DFT results

We ran transition-state theory on r2SCAN+rVV10 on the reaction Hf(MeCp)2Me(OMe) → Hf(MeCp)2(OMe)* + Me* (Hf(MeCp)2Me(OMe) = methoxo(methyl)bis(methylcyclopentadienyl)hafnium) at a full inhibitor layer of bis(dimethylamino)dimethylsilane (bound by SiMe2(NMe2)2 → SiC6H17N2* + ½ H2; 1.9 per nm²) on bare Ru(0001) slab (surface cell area 1.57 nm², p = 10 Pa) (remark: not checked against measurements; an unconfirmed saddle; the inhibitors move aside, over an unknown barrier; with estimated vibrations) and found that its log10 of the attempt frequency for reaction from the adsorbed state in s⁻¹ at 250 °C is 10.4 and its base-10 logarithm of the unimolecular rate constant from the adsorbed state in s⁻¹ at 250 °C is -5.0.

When interstitial hydrogen in germanium (at the measured lattice, charge -1, C3v symmetry, local vibrational mode: the highest of 2, mainly a stretch of Ge-H) is calculated with PBEsol (remark: the cell may be too small), the harmonic wavenumber for a supercell of 64 lattice sites with single-k-point sampling is 1300 cm^-1.

We ran r2SCAN on an O atom (bonded to 2 In and 1 Ga; 3.28 Å from the defect) at an O vacancy (charge +2; the missing O was bonded to 1 In and 2 Ga; nearest metals Ga at 2.1 Å, In at 2.3 Å, Ga at 2.8 Å, In at 3.4 Å and Ga at 3.4 Å) in indium gallium oxide (amorphous, 3 In per 1 Ga) (remark: such values missed their lab check; a learned potential made the glass; includes a lasting rearrangement of the glass) and found that its ¹⁷O quadrupolar coupling constant C_Q is 5.78 MHz and its quadrupolar asymmetry parameter ηQ is 0.34.

When the cleavage of the Y–O bond by aqueous OH⁻ in the YCl2(H2O)-OY(OH)2(H2O) cluster model of Y2O3 (1 M etchant, +3 explicit H2O, hydrolytic cleavage) is calculated with PBE0-D3(BJ)/SMD//B3LYP-D4 (remark: this method missed its lab check; in ωB97M-V/SMD it lies below a neighboring minimum, so is no barrier from that side; includes the metal's uptake of water; the metal may hold too few waters; forms with a further bridge, which can be much lower, were left out), the relative Gibbs free energy of the Y–O cleavage TS at 25 °C (separated reactants = 0) is -37.7 kJ mol⁻¹.

When a surface Mo atom (bonded to O and 10 Mo, and to O and C of the adsorbate; 1.2 Å below the adsorbate-free surface's top heavy atom; one of 2 alike) beside intact adsorbed RuCpEt(CO)2 on Mo(110)-(2×1) with 0.5 ML of O in threefold hollow sites (surface concentration Γ = 0.89 nm⁻²) is calculated with r2SCAN ΔSCF on r2SCAN+rVV10 geometries (remark: its lab check passed, but had no case like this), the binding energy Eb of the molybdenum 3d5/2 level with respect to the Fermi energy after calibration to one experimental line is 228.18 eV, the ΔBE(Mo 3d5/2) vs. the substrate peak is 0.29 eV, the Mo 3d5/2 initial-state shift vs. the substrate line is 0.38 eV and the final-state contribution to the Mo 3d5/2 core-level shift relative to the substrate peak is -0.09 eV.

We ran RPBE//rev-vdW-DF2 on an adlayer of IrCp on Ir(111) (surface cell area 1.03 nm²) (remark: not checked against measurements) and found that its average formation energy per adsorbate at a coverage of 1.0 nm⁻², relative to bulk Ir and gas-phase CH4 and H2 is 6.06 eV, its average formation energy per adsorbate at a coverage of 1.9 nm⁻², relative to bulk Ir and gas-phase CH4 and H2 is 6.40 eV, its average formation energy per adsorbate at a coverage of 2.9 nm⁻², relative to bulk Ir and gas-phase CH4 and H2 is 6.64 eV and its average formation energy per adsorbate at a coverage of 3.9 nm⁻², relative to bulk Ir and gas-phase CH4 and H2 is 7.01 eV.

We ran rev-vdW-DF2//r2SCAN+rVV10 on the reaction Ru(tmm)(CO)3 → Ru(tmm)(CO)2* + CO* (Ru(tmm)(CO)3 = tricarbonyl(trimethylenemethane)ruthenium) at a full inhibitor layer of butylamine (bound by BuNH2 → C4H10N* + ½ H2; 6.1 per nm²), less one molecule per cell, on bare Cu(111) slab (1.48 nm² supercell) (remark: not checked against measurements; an unconfirmed saddle) and found that its transition-state energy relative to the separated reactants is 2.68 eV, its energy barrier with respect to the adsorbed state is 3.11 eV and its shift of the transition-state energy by the inhibitor, inhibited less uninhibited surface, each at its best site is 2.74 eV.

We ran scalar-relativistic MP2 on a neutral Be atom interacting with a neutral Zn atom in vacuum (head-on approach along the lowest potential curve found, at the stated c.m. energy) (remark: not checked against measurements; less sure, as one determinant describes the pair poorly) and found that its distance of closest approach r0 at E = 1 eV is 2.044 Å.

We ran B2GP-PLYP-D3(BJ)//ωB97X-D3(BJ) on the gas-phase dissociative electron attachment e⁻ + ZrEtCl2 → ZrEtCl⁻ + Cl (remark: not checked against measurements; spin-contaminated) and found that its thermochemical threshold Eth(0 K) is 4.65 eV.

When a Ga atom (bonded to 5 O; 1.98 Å from the defect) at an O vacancy holding one H (charge +1; as H on metal; the missing O was bonded to 3 Ga; nearest metals Ga at 1.8 Å, Ga at 2.0 Å, Ga at 2.3 Å, Ga at 3.1 Å and Ga at 3.2 Å) in non-crystalline Ga2O3 is calculated with HSE06 on r2SCAN geometries (remark: such values missed their lab check; a learned potential made the glass), the gallium-71 quadrupolar coupling C_Q is -28.1 MHz.

We ran scalar-relativistic ωB97M-V on a neutral Kr atom interacting with a neutral In atom in vacuum (lowest electronic state found, relative to the separated-atom limit) (remark: not checked against measurements) and found that its potential energy of interaction with the atoms 2.2 Å apart is 2.842 eV, its potential energy of interaction with the atoms 2.4 Å apart is 1.458 eV, its potential energy of interaction with the atoms 2.6 Å apart is 0.731 eV, its potential energy of interaction with the atoms 2.8 Å apart is 0.346 eV, its potential energy of interaction with the atoms 3 Å apart is 0.144 eV and its potential energy of interaction with the atoms 3.25 Å apart is 0.026 eV.

We ran rev-vdW-DF2//r2SCAN+rVV10 on HI adsorbed on the clean anatase TiO2(101) surface (coverage 0.86 per nm², reacted: split into I (on Ti) and H (on O), 1 I-H bond opened) (remark: not checked against measurements; other products may be lower) and found that its E_ads for reactive adsorption from the gas phase (negative if exothermic) is -0.89 eV.

We ran scalar-relativistic ωB97M-V on a neutral Ar atom interacting with a neutral La atom in vacuum (head-on approach along the lowest potential curve found, at the stated c.m. energy) (remark: not checked against measurements) and found that its distance of closest approach r0 at E = 1 eV is 2.466 Å, its distance of closest approach r0 at E = 3 eV is 2.174 Å, its distance of closest approach r0 at E = 10 eV is 1.827 Å, its distance of closest approach r0 at E = 30 eV is 1.501 Å, its distance of closest approach r0 at E = 100 eV is 1.158 Å and its distance of closest approach r0 at E = 300 eV is 0.864 Å.

We ran ωB97M-V//r2SCAN+rVV10 on MeCHO adsorbed on amorphous Si2N2O with 1.7 NH2, 3.4 OH and 3.4 NH per nm² (adsorbed without dissociation, 0.85/nm²) (remark: not checked against measurements; one small patch, and a learned potential made the glass; the surface is metastable, as it has a lower form; at best metastable, as a reacted form is lower in r2SCAN+rVV10) and found that its E_slab+ads − E_slab − E_ads,free is -1.22 eV.

When the abstraction reaction RhCl3 + SiH3 → RhCl2 + SiH3Cl in the gas phase is calculated with transition-state theory with Eckart tunneling on r2SCAN-D4//ωB97X-D3(BJ) (remark: not checked against measurements; in ωB97M-V at 300 °C it's limited by collisions, so only an upper bound; a ground state's spin is unsure; needs a change of spin, so may be far slower; overstated, as the saddle lies below the reactants), the log_10(k∞/cm³ molecule⁻¹ s⁻¹) at 100 °C on the doublet surface is -9.4, the log_10(k∞/cm³ molecule⁻¹ s⁻¹) at 200 °C on the doublet surface is -9.3, the log_10(k∞/cm³ molecule⁻¹ s⁻¹) at 300 °C on the doublet surface is -9.3 and the log_10(k∞/cm³ molecule⁻¹ s⁻¹) at 400 °C on the doublet surface is -9.2.

We ran r2SCAN+rVV10 on initially bare GaN(10-10), after adsorbing 1.0 HF per nm² (0.99 nm² cell) (remark: from a provisional projection) and found that its avg. ICOHP (Ga–N back bonds, intact), before modification, surface Ga binding 1 added F is -6.69 eV and its ICOHP_avg,after of retained Ga–N back bonds for surface Ga coordinated by 1 added F is -5.49 eV.

When GaN (wurtzite), Zn content 8.33% and Sn content 8.33% of cation sites (stress-free, Ga40Zn4Sn4N48 SQS supercell, one configuration) is calculated with r2SCAN+rVV10, the mean in-plane Born effective charge of Ga (plane normal to c) is 2.66 e, the average Born effective charge of Ga, ∥ c is 2.79 e, the mean in-plane Born effective charge of Zn (plane normal to c) is 1.92 e, the average Born effective charge of Zn, ∥ c is 2.07 e, the mean in-plane Born effective charge of Sn (plane normal to c) is 3.27 e and the average Born effective charge of Sn, ∥ c is 3.48 e.

When the gas-phase dissociation Zr(NH2)(NMe2) → Zr(NH2) + NMe2 is calculated with r2SCAN-D4//ωB97X-D3(BJ) (remark: not checked against measurements; a ground state's spin is unsure), the bond dissociation energy at 0 K is 3.78 eV.

We ran ωB97X-D3(BJ) on gaseous SnF4(C2H4) (name: (ethylene)tetrafluorotin) and found that its q_Hirshfeld(Sn) is 0.87 e, its partial charge per F atom (Hirshfeld) is -0.26 e and its net Hirshfeld charge on the ethylene ligand is 0.18 e.

We ran detailed balance with unit sticking on rev-vdW-DF2 on N2 adsorbed on Hf/N-terminated HfN(100) (remark: this method missed its lab check on binding energies; the program warned about an electronic state) and found that its log10 of the rate constant for desorption in s⁻¹ at 200 °C is 8.0, its log10 of the rate constant for desorption in s⁻¹ at 300 °C is 9.2 and its log10 of the rate constant for desorption in s⁻¹ at 400 °C is 9.9.

When Ti(NH2)Br3 on N/Ti-terminated TiN(100) is calculated with RPBE//rev-vdW-DF2 (remark: the same calculation in rev-vdW-DF2 missed its lab check), the formation energy referenced to solid Ti and gas-phase HBr, NH3 and H2 is -6.05 eV.

We ran r2SCAN on a Ga atom (bonded to 4 O; 3.22 Å from the defect) at an O vacancy (charge 0; the missing O was bonded to 3 In; nearest metals In at 1.8 Å, In at 2.0 Å, In at 2.0 Å, Ga at 3.2 Å and In at 3.6 Å) in indium gallium oxide (amorphous, 1 In per 1 Ga) (remark: such values missed their lab check; a learned potential made the glass) and found that its gallium-71 quadrupolar coupling C_Q is 18.3 MHz and its quadrupolar asymmetry parameter ηQ is 0.31.

When an O atom (neighbours Ga at 1.81 Å (which has 4 O), Zn at 2.00 Å (5 O), In at 2.16 Å (5 O); 2.41 Å from the defect) at interstitial H (charge -1; as H on metal; nearest metals Zn at 1.6 Å, In at 2.1 Å, Ga at 2.7 Å, In at 2.8 Å and In at 3.3 Å) in a-In–Ga–Zn–O with cation ratio In:Ga:Zn = 2:2:1 is calculated with r2SCAN ΔSCF (remark: not checked against measurements; a learned potential made the glass; usually not the lowest form at this charge; includes a lasting rearrangement of the glass; without the cell's charged background, about 0.2 eV higher per unit of positive charge), the ΔBE(O 1s) relative to the O mean in the defect-free film is -0.69 eV.

We ran rev-vdW-DF2//r2SCAN+rVV10 on the etch step *RhCl + *Cl → RhCl2(g) (the Rh is an adatom, and takes Cl from the terrace) on Rh(111) bearing 6.0 terrace Cl per nm² (0.99 nm² surface cell) (remark: not checked against measurements; another form of the site takes a further ligand with no barrier; its electronic state is in doubt; other bonds change too; r2SCAN+rVV10's magnetism here may be an artefact; the open-shell product is less sure) and found that its Ea,overall (largest rise from any state to a later one, incl. desorption) is 3.90 eV.